crystal & symmetry & system & theory & remark & result \\
\hline
Y$_2$Pd$_2$Au & P4/mbm & (100) surface, 14.8 Å thick layer & PBEsol & - & work function φ 3.49 eV \\
Hf$_3$Nb$_3$TiC$_7$ & Cm & neutral Nb$_{Hf}$ (site 3 of 3), 42-atom host supercell, chemical potentials taken from the elemental phases & PBEsol & - & formation energy E$_f$ 0.69 eV \\
Li$_4$NbFe$_3$O$_{12}$ & P2 & Ru$_{Fe}$ (site 2 of 3), 1 in every 6 substituted & LDA & not the ground state; doubtful & total magnetic moment per cell 12 μB; highest spin magnetic moment among all atomic sites 2.105 μB \\
Ta$_5$Mo$_2$ & I4/mmm & (100) surface, 6.4 Å thick layer & HSE06 & - & calculated electronic band gap 0.00 eV \\
Fe$_2$Co$_2$PtNi & P$\bar{3}$m1 & (10$\bar{1}$0) surface, 14.0 Å thick layer & LDA & - & magnetic moment per atom 1.68 Bohr magnetons per atom \\
Ti$_4$SnTe$_8$ & I$\bar{4}$m2 & neutral V$_{Te}$ (3-fold site), 26-atom host supercell & LDA & - & electronic DOS in a window of about ±0.4 eV centered on the Fermi energy 0.753 states/eV per atom; degree of spin polarisation around E$_F$ 22.89 %; total magnetic moment per cell 5.469 μB; highest spin magnetic moment among all atomic sites 0.912 μB \\
Ti2TaRh3 & P4/mmm & (110) surface, 6.2 Å film & MACE-MPA-0 (machine-learned potential) & - & surface energy σ 2.11 J m-2 \\
MgHg$_3$SeTe$_3$ & P1 & - & r2SCAN & - & cell volume per atom 33.6 Å³/atom \\
ZrMn$_2$P$_2$ & I4/mmm & - & PBEsol+DMFT & - & maximum long-time d-shell magnetic moment in the paramagnetic phase 0.358 μB; maximum short-time (τ = 0) d-shell moment 1.863 μB; ratio of the quasiparticle effective mass to the band mass 1.372 \\
TaNiP & Pnma & neutral B$_{i}$, 24-atom host supercell & SOGGA & - & electronic DOS in a window of about ±0.4 eV centered on the Fermi energy 0.381 states/eV per atom \\
Ba2GeP2 & P21/c & Sn substituting for Ge, 1 in 8 & r2SCAN+D3(BJ) & doubtful: it includes the strain energy of another functional's geometry & ΔE$_{sub}$ 0.33 eV \\
BaLaFeO$_4$ & I4mm & (100) surface, 5.6 Å thick layer & HISS & - & highest spin magnetic moment among all atomic sites 4.152 μB \\